Within vdW-DF, monoclinic ordered Mg0.5Zn0.5CuO2 [Pm] is found to have a DOS within ~0.2 eV of EF of 0.770 states/eV per atom, a spin polarization around the Fermi energy of -6.99 % and a highest spin moment of any atom of 0.066 μB.
Within AM05, CoNiP2 [P4/mmm] is found to have a DOS within ~0.2 eV of EF of 0.640 states/eV per atom and an average electron speed at the Fermi level of 3.906 10⁵ m/s.
Within PBE, tetragonal TlPdYO4 [I4mm] (remark: doubtful) is found to have a DOS within ~0.2 eV of EF of 0.104 states/eV per atom.
monoclinic MoNb2ZrN4 [Cm] was studied in WC, where its DOS within ~0.2 eV of EF equals 0.321 states/eV per atom.
tetragonal InAg6Si [P4/mmm] (+1.5% biaxial strain in the (001) plane, other dimensions held) was studied in PBEsol, where its DOS within ~0.2 eV of EF equals 0.297 states/eV per atom, its energy difference ΔE with respect to the unstrained lattice equals 4.832 meV atom⁻¹ and its average in-plane normal stress (+ tensile, − compressive) equals 3.173 GPa.
orthorhombic Cd3Au2Ni3 [Pmmm] was studied in r2SCAN (remark: doubtful), where its DOS within ~0.2 eV of EF equals 0.369 states/eV per atom.
PtPdSi2 [Pmc21] (+3.6% biaxial strain in the (010) plane, other dimensions held) was studied in PBEsol, where its DOS within ~0.2 eV of EF equals 0.254 states/eV per atom, its energy difference ΔE with respect to the unstrained lattice equals 41.02 meV atom⁻¹ and its average in-plane normal stress (+ tensile, − compressive) equals 11.74 GPa.
Within AM05, cubic Pb3Ca [Pm-3m] (remark: doubtful) is found to have a DOS within ~0.2 eV of EF of 0.484 states/eV per atom and an average electron speed at the Fermi level of 5.058 10⁵ m/s.